DFT results

gas-phase reaction ZnCl(NMe2) → ZnCl + NMe2 by a collision-limit estimate on CCSD(T)//PBE0-D3(BJ) (remark: not checked against measurements) -> log10 of an upper bound on the high-pressure rate constant in s⁻¹ at 200 °C -14.3, log10 of an upper bound on the high-pressure rate constant in s⁻¹ at 300 °C -8.6, log10 of an upper bound on the high-pressure rate constant in s⁻¹ at 400 °C -4.5
clean Si(100)-p(2×2) with buckled dimers, band of the umbrella of CH3 bonded to C (mixed with the wag of CH2 bonded to C and N; 5 modes per cell) at the reacting site after the step Hf(NEtMe)4 → Hf(NEtMe)3* + NEtMe*, 1.2 nm² cell by r²SCAN+rVV10 (remark: not checked against measurements; this method's intensities are noisy on Si and Ge, and weak ones by twofold or more; the product may have lower forms) -> IR intensity per cell from the dynamic dipole normal to the surface 16 km/mol
gaseous Ir(acac)(C4H6), name: (acetylacetonato)(butadiene)iridium by ωB97M-V without VV10//ωB97X-D3(BJ) -> dipole moment μ 2.05 D
Ga-doped wurtzite Al0.75Sc0.25N with Ga on 8.33% of cation sites, stress-free, one quasi-random Al32Sc12Ga4N48 cell by DFT (PBEsol) (remark: the same calculation in HSE06 missed its lab check) -> calculated energy gap (counting any defect levels) 3.46 eV
Hf0.5Zr0.5O2:Ga (Pca2₁, 12.5% cation-site substitution, 3.12% of O sites vacant for charge balance), stress-free, one quasi-random Hf14Zr14Ga4O62 cell, uniform polarization reversal with oxygen crossing the cation planes, through Pbcm by DFT (PBEsol) (remark: the same calculation in r2SCAN+rVV10 missed its lab check; includes an atom's hop to another site; real films switch at far lower fields) -> homogeneous-switching coercive field from the path's steepest slope, forward 16.1 MV/cm, Ec,int from the path's maximum slope, backward direction 13.8 MV/cm
gas-phase ligand exchange Cu(P(CH3)3)Cp + AlH3 → CuH(P(CH3)3) + AlH2Cp by ωB97M-V//ωB97X-D3(BJ) (remark: not checked against measurements) -> ΔH of reaction at 298 K 32.7 kJ mol⁻¹, Gibbs free energy change for the reaction at 100 °C and 1 bar 26.9 kJ mol⁻¹, Gibbs free energy change for the reaction at 200 °C and 1 bar 24.8 kJ mol⁻¹, Gibbs free energy change for the reaction at 300 °C and 1 bar 22.6 kJ mol⁻¹, Gibbs free energy change for the reaction at 400 °C and 1 bar 20.3 kJ mol⁻¹
gas-phase reaction WOF4(NHMe2) → WOF4 + HNMe2 by a collision-limit estimate on PBE0-D3(BJ) (remark: not checked against measurements) -> log10 of an upper bound on the high-pressure rate constant in s⁻¹ at 200 °C 6.2, log10 of an upper bound on the high-pressure rate constant in s⁻¹ at 300 °C 8.3, log10 of an upper bound on the high-pressure rate constant in s⁻¹ at 400 °C 9.8
oxygen vacancy in 1:3:2 amorphous In-Ga-Zn oxide (In:Ga:Zn cation ratio), Fermi level at the conduction band minimum, against ½O2 by HSE06 (relaxed in HSE06) (remark: a learned potential made the glass; not checked against measurements) -> root-mean-square deviation of the formation energy from its site average, charge +2 0.65 eV, root-mean-square deviation of the formation energy from its site average, charge 0 0.38 eV
gaseous ethoxytrimethylsilane (SiMe3(OEt)), O atom (bonded to C and Si), isolated molecule by r²SCAN+rVV10 -> bond length d(O-C) 1.42 Å, bond length d(O-Si) 1.65 Å
gas-phase reaction AsH2(OiPr) → AsH2(OH) + propene by ωB97M(2)//PBE0-D3(BJ) (remark: not checked against measurements) -> enthalpy of activation, ΔH‡, at T = 298 K for one step 251.1 kJ mol⁻¹
amorphous InGaZnO4, O atom (bonded to 2 In and 2 Ga at 1.87 to 2.38 Å), defect-free, quenched sample 3 by r²SCAN with semicore states (remark: such values missed their lab check; a learned potential made the glass) -> ¹⁷O NMR quadrupolar coupling parameter C_Q -1.78 MHz
amorphous HfO2 surface with an OH density of 6.7 nm⁻², reaction ZrCl4 → ZrCl3* + Cl*, 1.19 nm² cell by rev-vdW-DF2//r²SCAN+rVV10 (remark: r2SCAN+rVV10 missed its lab check on barriers; one patch of a glass that a learned potential made) -> transition-state energy referenced to the reactants at infinite separation -1.35 eV
gas-phase reaction WO(OiPr)4 → W(O)H(OiPr)3 + Me2CO by PBE0-D3(BJ) -> imaginary frequency of the transition state (absolute value) 289 cm-1, breaking C-H bond length in the transition state 1.930 Å, breaking W-O bond length in the transition state 2.244 Å, length of the incipient W-H bond at the first-order saddle point 1.776 Å
the reaction COH* → OH* + C* on Si-terminated PtSi(011) (axes b < a < c) by rev-vdW-DF2 (remark: not checked against measurements; the surface itself rearranges) -> ΔrE for separately adsorbed species -0.65 eV
the gas-phase dissociative electron attachment e⁻ + ZrBr3 → ZrBr2 + Br⁻ by B2GP-PLYP-D3(BJ)//ωB97X-D3(BJ) (remark: not checked against measurements) -> thermochemical onset at 0 K 1.41 eV
carbon at the Σ13 (431)[-111] symmetric tilt boundary of face-centered cubic Cu, most stable interstitial site, one solute atom per 0.98 nm² by r2SCAN meta-GGA (remark: this method missed its lab check) -> impurity segregation energy, bulk Cu interstitial site as zero (negative = exothermic segregation) -0.85 eV
the gas-phase dissociation Rh(C5Me5)(CO)2 → Rh(C5Me5)(CO) + CO by PBE0-D3(BJ)//ωB97X-D3(BJ) (remark: not checked against measurements; a ground state's spin is unsure) -> bond dissociation energy at 0 K 2.42 eV
α-cristobalite SiO2(101) with 4.9 single silanols per nm², band of the torsion of OH bonded to Si (mixed with the Si-O stretch of OH bonded to Hf and Si; bend of OH bonded to Hf; one mode per cell) at the reacting site after the step O-HfCl3* + H2O → O-HfCl2(OH)* + HCl (earlier: HfCl4 binds at O-H and loses Cl as HCl), 1.6 nm² cell by r²SCAN+rVV10 (remark: not checked against measurements; the product may have lower forms) -> IR intensity per cell from the dynamic dipole normal to the surface 7.3 km/mol
4H-SiC in P6_3mc, Si vacancy, 4H polytype, hexagonal (h) Si site, charge +2, no free-carrier scattering, 1e20 defects/cm³, 300 K, relaxation-time approximation by r²SCAN + T-matrix and Boltzmann transport (remark: this method missed its lab check on dopants that give free carriers; the defect's scattering is probably a little low; the change in the bonds probably reaches beyond the atoms calculated; a lower structure may have been missed; this charge state may not be the stable one; sensitive to a small gap between the defect's levels) -> 50% accumulation frequency of the lattice thermal conductivity 2.4 THz, phonon mean free path ℓ at which the normalised accumulated κ is 50% 1700 nm
free pair of neutral helium and krypton atoms, lowest electronic state found, classical scattering by the repulsive part of the potential, by centre-of-mass energy by scalar-relativistic PBE0 (remark: the same calculation in r2SCAN missed its lab check on noble gases' repulsion below 80 eV) -> diffusion cross-section Q⁽¹⁾ at E = 100 eV 1.64 Å², diffusion cross-section Q⁽¹⁾ at E = 300 eV 0.764 Å², diffusion cross-section Q⁽¹⁾ at E = 1000 eV 0.276 Å², diffusion cross-section Q⁽¹⁾ at E = 3000 eV 0.0969 Å²
wurtzite AlN with B on 4.17% of the cation sites and Lu on 4.17% of the cation sites, stress-free, one quasi-random Al44B2Lu2N48 cell, single domain by r²SCAN+rVV10 (remark: this method missed its lab check) -> piezoelectric coefficient d33 5.5 pm/V, piezoelectric coefficient d31 -2.3 pm/V, piezoelectric coefficient d15 -2.5 pm/V, effective piezoelectric coefficient d33,f of a clamped film along c 4.12 pm/V
the gas-phase dissociative ionization e⁻ + SiOCl2 → SiOCl + Cl⁺ + 2 e⁻ by PBE0-D3(BJ)//ωB97X-D3(BJ) (remark: not checked against measurements) -> thermochemical onset at 0 K 17.22 eV
bare Ru(0001), reaction RuCpEt(CO)2 → C9H9O2Ru* + H* (by C-H scission; RuCpEt(CO)2 = dicarbonyl(cyclopentadienyl)(ethyl)ruthenium) at a full inhibitor layer of acetic acid (bound by AcOH → C2H3O2* + ½ H2; 7.6 per nm²), 1.57 nm² cell, gas at 10 Pa by transition-state theory on r²SCAN+rVV10 (remark: not checked against measurements; from a constrained structure, not a true saddle; the final products' energy is unknown; the inhibitors move aside, over an unknown barrier; with estimated vibrations) -> log10 of the site-normalised net rate (s⁻¹) at 150 °C, parallel reactions not considered -38.9, log10 of the site-normalised net rate (s⁻¹) at 250 °C, parallel reactions not considered -32.0, log10 of the site-normalised net rate (s⁻¹) at 350 °C, parallel reactions not considered -27.3
Ir in Fm-3m, point defect La(Ir) by optB86b-vdW on r²SCAN geometries (remark: not checked against measurements; may not be converged with the cell's size) -> heat of solution of La from bulk lanthanum 1.56 eV
amorphous oxide with a metal composition of In:Ga:Zn = 4:2:3, Ga atom (bonded to 4 O at 1.84 to 1.88 Å), defect-free, quenched sample 2 by HSE06 on r²SCAN geometries (remark: such values missed their lab check; a learned potential made the glass) -> ⁷¹Ga quadrupole coupling constant (C_Q) -8.5 MHz
gas-phase reaction SnH3(OEt) → SnH3(OH) + C2H4 by transition-state theory on ωB97M-V//PBE0-D3(BJ) (remark: not checked against measurements) -> log10 of the high-pressure-limit rate constant in s⁻¹ at 200 °C -14.6, log10 of the high-pressure-limit rate constant in s⁻¹ at 300 °C -9.6, log10 of the high-pressure-limit rate constant in s⁻¹ at 400 °C -6.0
the gas-phase dissociative electron attachment e⁻ + SeHEt → SeH⁻ + C2H5 by ωB97M-V//ωB97X-D3(BJ) (remark: not checked against measurements) -> thermochemical onset at 0 K 0.50 eV
180° (010) wall between ferroelectric domains of Pca21 orthorhombic Hf0.5Zr0.5O2, with the tetragonal pattern kept and the polar layers shifted by half a cell, cations ordered in planes that alternate along b by HSE06 on r²SCAN+rVV10 geometries (remark: not checked against measurements) -> calculated energy gap (of a single domain, on the supercell's k-mesh) 5.69 eV, calculated energy gap (with the walls, on the supercell's k-mesh) 5.45 eV, valence band maximum relative to that of a single domain 0.20 eV, Ec − Ec(single domain) -0.03 eV
zinc-blende ZnSe in F-43m, Sn on Zn's site, charge +2, no free-carrier scattering, 1e20 defects/cm³ by r²SCAN + T-matrix and Boltzmann transport (remark: this method missed its lab check on dopants that give free carriers; the defect's scattering is probably a little low; the change in the bonds probably reaches beyond the atoms calculated) -> phonon thermal conductivity kph at 300 K for a Casimir length of 20 nm 3.48 W m-1 K-1, phonon thermal conductivity kph at 300 K for a Casimir length of 100 nm 6.67 W m-1 K-1, phonon thermal conductivity kph at 300 K for a Casimir length of 1000 nm 11.1 W m-1 K-1
gaseous WMe4, name: tetramethyltungsten by ωB97M-V//ωB97X-D3(BJ) -> W 5d weight in the hole orbital created by vertical ionization 86 %, H 1s weight in the hole orbital created by vertical ionization 11 %, rms radius of the orbital vacated by ionization without geometry relaxation 1.5 Å
wurtzite Al0.75Sc0.25N with Zn on 8.33% of the cation sites and Zr on 8.33% of the cation sites, stress-free, one quasi-random Al28Sc12Zr4Zn4N48 cell by DFT (PBEsol) -> c-axis longitudinal acoustic velocity with piezoelectric stiffening 7.90 km/s
amorphous H12Si108 (a-Si:H, 10 at.% H), reaction Si-H + H2O → Si-OH + H2 of one molecule with one Si-H bond, at one 1.49 Å bond picked as typical, with the attacked Si bonded to H at 1.49, H at 1.49, Si at 2.30 and Si at 2.30 Å, and the leaving H to 1 Si by PBE0-D3(BJ) on r²SCAN+rVV10 geometries (remark: barely checked against measurements; a learned potential made the glass; some cells of the glass have a lower form; probably about 0.2 eV too low, to judge by coupled cluster on molecules) -> energy of the activated complex relative to the free gas and the bare glass 1.70 eV